Calculated properties

Calculations on trigonal KGeVCl6 (space group No. 149) with HSE06 hybrid DFT yield a max. atomic spin moment ms of 1.844 Bohr magnetons. With rev-vdW-DF2, we obtain for monoclinic Hf3TiS4Se4 (space group No. 8) a theoretical minimum vertical band gap of 0.181 eV. Calculations on tetragonal NiTaO4(110) surface (space group No. 109) (11.6 Å film) with HSE06 hybrid DFT yield a surface energy per unit area of 0.90 J/m2. With r2SCAN+rVV10, we obtain for trigonal Rh2NiZn3(10-10) surface (space group No. 164) (10.8 Å film) a D(E) averaged from about 0.2 eV below to about 0.2 eV above EF of 0.647 states/eV per atom. With HSE06 hybrid DFT, we obtain for cubic AuZnGe(110) surface (space group No. 216) (6.4 Å film) a theoretical electronic band gap of 0.00 eV. With r2SCAN+SOC, we obtain for an antimony atom occupying a tin lattice site in orthorhombic La5AuSn2 (space group No. 55) (1 in 8) a D(E) averaged from about 0.4 eV below to about 0.4 eV above EF of 0.917 states/eV per atom. Calculations on triclinic Ba3SrCu4O6 (space group No. 1) with r2SCAN meta-GGA (remark: doubtful) yield a hole effective mass mh* harmonically averaged over directions of 4.561 m₀. Calculations on a neutral chlorine-on-sulfur antisite in a sheet of AlSCl (36-atom cell, from the pure elements) with mBEEF (remark: doubtful: it includes the strain energy of another functional's geometry) yield an E_f of 2.76 eV. With PET-OMat-S (machine-learned potential), we obtain for hexagonal WMo2Ru3 (space group No. 187) an atomic volume of 14.8 Å³/atom. Calculations on an aluminum atom occupying a cadmium lattice site in chalcopyrite CdSnAs2 (1 in 8) with rev-vdW-DF2 (remark: doubtful) yield a substitution energy of -0.42 eV. With HSE06 hybrid DFT, we obtain for a bismuth atom occupying a sulfur lattice site in hexagonal CsGdS2 (space group No. 194) (1 in 16) (remark: doubtful) a theoretical widest band gap in the vicinity of the Fermi level of 0.885 eV and a M_tot per cell of 55 Bohr magnetons. With DFT (PBEsol), we obtain for orthorhombic FrCuO(100) surface (space group No. 63) (12.2 Å film) an ionization potential (IP) of 2.31 eV. With r2SCAN+rVV10, we obtain for a fluorine atom occupying an oxygen lattice site (site 2 of 6) in orthorhombic MgScTaO5 (space group No. 38) (1 in 30) (remark: doubtful: it includes the strain energy of another functional's geometry) a substitution energy of 1.86 eV. Calculations on rhombohedral BaSiO3 (space group No. 166) with DFT (PBEsol) yield an atomic volume of 11.7 Å³/atom. Calculations on Fe substituting for Mn in Sc2MnS4 (space group C2/m) (1 in 4) with DFT (PBEsol) yield a substitution energy of 0.76 eV. With PET-OMat-S (machine-learned potential), we obtain for orthorhombic IrNiGe2(110) surface (space group No. 26) (9.1 Å film) a surface energy per unit area of 1.17 J/m2. Calculations on P substituting for O in NaBi3O4Br2 (space group Amm2) (1 in 12) with HSE06 hybrid DFT yield a theoretical widest band gap in the vicinity of the Fermi level of 1.744 eV and a theoretical HOMO-LUMO energy gap ΔEHL of 0.000 eV. Calculations on monoclinic HfTiTe4 (space group No. 10) with rVV10 yield an atomic volume of 29.7 Å³/atom. Calculations on neutral krypton in an interstitial position in hexagonal BaAgBi (space group No. 187) (24-atom cell, from the pure elements) with r2SCAN meta-GGA yield an E_f of 2.39 eV. With r2SCAN+D3(BJ)-ATM, we obtain for tetragonal Ru4Al3B2 (space group No. 123) a D(E) averaged from about 0.4 eV below to about 0.4 eV above EF of 0.253 states/eV per atom. Calculations on tetragonal SrIrCoB2(100) surface (space group No. 119) (7.5 Å film) with r2SCAN+rVV10 yield a theoretical electronic band gap of 0.00 eV. With PET-OMat-S (machine-learned potential), we obtain for a neutral C vacancy (site 3 of 3) in HfTi4C5 (space group R-3m) (40-atom cell, from the pure elements) an E_f of 0.64 eV. With DFT (PBEsol), we obtain for tetragonal Pt2Ni(100) surface (space group No. 139) (5.4 Å film) an electron work function of 5.35 eV. Calculations on a neutral arsenic-on-palladium antisite in hexagonal La2PdAs2 (space group No. 194) (30-atom cell, from the pure elements) with DFT (PBEsol) yield an E_f of 1.22 eV. Calculations on tetragonal SrPdZnGa2 (space group No. 119) with PET-OMat-S (machine-learned potential) yield a C44 of 14.91 GPa, a Poisson's ratio (Voigt–Reuss–Hill average) of 0.367, a polycrystalline P-wave velocity of 3.655 km s⁻¹, a transverse sound velocity vt of the polycrystalline aggregate of 1.673 km s⁻¹ and a θD from the mean sound velocity of 204.0 K. With HISS, we obtain for the (100) surface of GaAlAsSb (space group Pmm2) (10.5 Å film) a theoretical minimum vertical band gap of 1.623 eV. With LDA (VWN), we obtain for tetragonal V2MnMo (space group No. 123) a D(E) averaged from about 0.4 eV below to about 0.4 eV above EF of 0.647 states/eV per atom. Calculations on orthorhombic La3ScO6(010) surface (space group No. 38) (9.3 Å film) with HSE06 hybrid DFT yield a theoretical electronic band gap of 3.82 eV. With r2SCAN meta-GGA, we obtain for triclinic Sr2Ni3Pd3Sn (space group No. 1) a density ρ of 7.865 g/cm³, a mean NN distance of 2.623 Å, a lattice parameter along the a axis of 5.685 Å, a lattice constant b of 5.723 Å, a unit-cell edge length c of 6.098 Å and a mean Pd–neighbor distance (9 nearest neighbors) of 2.807 Å. Calculations on hexagonal Nb2V3Fe (space group No. 194) with PET-OMat-S (machine-learned potential) yield a Hill-averaged shear modulus GH of 70.35 GPa, a Hill Young's modulus EH of 187.3 GPa, a C11 of 272.0 GPa, a C12 of 126.5 GPa, a C13 of 148.0 GPa and a C33 of 281.9 GPa. Calculations on W substituting for Ta in TaPtZn2 (space group P4mm) (1 in 8) with r2SCAN+rVV10 yield a D(E) averaged from about 0.4 eV below to about 0.4 eV above EF of 0.298 states/eV per atom. Calculations on the (010) surface of Ge3O4 (space group Pbam) (8.4 Å film) with HSE06 hybrid DFT yield an ionization potential (IP) of 6.36 eV.